Simulation summary

[rev-vdW-DF2] elementary step H2O* ⟶ OH* + H* on a Ru(0001) surface precovered with 4-isopropyltoluene at 0.6 nm⁻², 1.59 nm² cell, cymene: p-cymene (remark: this method missed its lab check on clean surfaces' barriers; the clean surface's cell may differ in width): change in transition-state energy from the clean surface, with both energies relative to the gas = -0.12 eV
[optB88-vdW//rev-vdW-DF2] splitting of SiH3N(CH3)2* into N(CH3)2* and SiH3* on the silicon-terminated (110) face of Mo3Si already carrying 16.3 adsorbed oxygen atoms per square nanometer, in-plane cell area 1.35 nm² (remark: the same calculation in rev-vdW-DF2 missed its lab check on clean surfaces' barriers; the barrier may be too high, as the path starts above the reactants' lowest state; the surface itself rearranges; counts from the reactant's rearranged layer; the top may be too high, as its layer is in a higher form than the reactant's; the search may have missed a lower arrangement of the layer; may include a further rebuilding of the surface; it binds differently on the clean surface): change in transition-state energy from the clean surface, with both energies relative to the gas = 0.54 eV
[optB88-vdW//rev-vdW-DF2] RhCl(CO)2(ads) → Rh(CO)2(ads) + Cl(ads) over Cl-precovered (5.9 per nm²) Al/Rh-terminated RhAl(110), in-plane cell area 1.01 nm² (remark: the same calculation in rev-vdW-DF2 missed its lab check on clean surfaces' barriers; the saddle has no imaginary mode on a rigid slab; the clean surface's value is doubtful): change in transition-state energy from the clean surface, with both energies relative to the gas = 0.97 eV
[r2SCAN+rVV10//rev-vdW-DF2] reaction (CH3)2NNH2* → N(CH3)2* + NH2* on Ir(111) precovered with 1.9 (MeCp) per nm², in-plane cell area 1.61 nm² (remark: the same calculation in rev-vdW-DF2 missed its lab check on clean surfaces' barriers; the clean surface's cell may differ in width): change in transition-state energy from the clean surface, with both energies relative to the gas = 0.60 eV
[r2SCAN+rVV10//rev-vdW-DF2] reaction Ni(CH2CHCH2)2* → Ni(CH2CHCH2)* + CH2CHCH2* on Ni-terminated δ-Ni2Si(100) (axes b < a < c) precovered with 13.4 Si per nm², in-plane cell area 1.05 nm² (remark: the same calculation in rev-vdW-DF2 missed its lab check on clean surfaces' barriers; the surface itself rearranges; the clean surface was searched harder than the layer; it binds differently on the clean surface): change in transition-state energy from the clean surface, with both energies relative to the gas = 0.01 eV
[RPBE//rev-vdW-DF2] surface step Mo(acac)3* → Mo(CH3C(O)CC(CH3)O)(acac)2* + H* on a slab of Mo(110) carrying 24.0 preadsorbed B atoms per nm², 1.75 nm² cell, acac: acetylacetonate (remark: the search may have missed a lower arrangement of the layer; the clean surface was searched harder than the layer; it binds differently on the clean surface): change in transition-state energy from the clean surface, with both energies relative to the gas = 2.79 eV
[r2SCAN+rVV10//rev-vdW-DF2] reaction Ru(Me-amd)2(CO)2* → Ru(Me-amd)2(CO)* + CO* on Al-terminated RuAl(100) precovered with 14.9 Al per nm², 1.61 nm² cell, Me-amd: N,N'-dimethylacetamidinate (remark: the same calculation in rev-vdW-DF2 missed its lab check on clean surfaces' barriers; the saddle has no imaginary mode on a rigid slab; the surface itself rearranges; the layer is metastable; an earlier saddle may be higher; it binds differently on the clean surface): change in transition-state energy from the clean surface, with both energies relative to the gas = -0.20 eV
[RPBE//rev-vdW-DF2] reaction Sc(acac)3* → Sc(CH3C(O)CHC(CH2)O)(acac)2* + H* on Al/Sc-terminated Al3Sc(111) precovered with 3.4 C2H5 per nm², 2.03 nm² cell, acac: acetylacetonate: change in transition-state energy from the clean surface, with both energies relative to the gas = 2.34 eV
[rev-vdW-DF2] the reaction SiH3N(CH3)2* → SiH2N(CH3)2* + H* on Si-terminated PtSi(011) (axes b < a < c) precovered with 3.8 N(CH3)2 per nm², 1.58 nm² cell (remark: this method missed its lab check on clean surfaces' barriers; it binds differently on the clean surface): change in transition-state energy from the clean surface, with both energies relative to the gas = 0.94 eV
[RPBE//rev-vdW-DF2] Al(CH3)2Cl* → Al(CH3)2* + Cl* on I-precovered, Al-terminated Al3Ti(110) (6.4 I/nm²), in-plane cell area 1.4 nm² (remark: the layer has a lower arrangement that the search missed; the saddle has no imaginary mode on a rigid slab; the surface itself rearranges; counts from the reactant's rearranged layer; the top may be too high, as its layer is in a higher form than the reactant's; it binds differently on the clean surface; the clean surface's value is doubtful): change in transition-state energy from the clean surface, with both energies relative to the gas = 1.75 eV
[rev-vdW-DF2] reaction H2* → 2 H* on Si-terminated IrSi(011) (axes b < a < c) precovered with 8.9 Cl per nm², in-plane cell area 1.57 nm² (remark: this method missed its lab check on clean surfaces' barriers; it binds differently on the clean surface; the clean surface's value is doubtful): change in transition-state energy from the clean surface, with both energies relative to the gas = -0.42 eV
[r2SCAN+rVV10//rev-vdW-DF2] the reaction RhCl(CO)2* → Rh(CO)2* + Cl* on Si-terminated MnP-type RhSi(011) (axes b < a < c) precovered with 7.6 I per nm², 1.58 nm² cell (remark: the same calculation in rev-vdW-DF2 missed its lab check on clean surfaces' barriers; the saddle is mainly another motion than the bond's breaking; it binds differently on the clean surface): change in transition-state energy from the clean surface, with both energies relative to the gas = 3.43 eV